Simulation summary

When SrSnO3 [Imma] (+1.2% uniaxial strain along [010]) is calculated with GGA-PBEsol, the electron effective mass is 0.35 mₑ.

We ran HSE on Ca2 Ge1 P2 [Cmc2₁] and found that its ΔH_f is -0.85 eV per atom.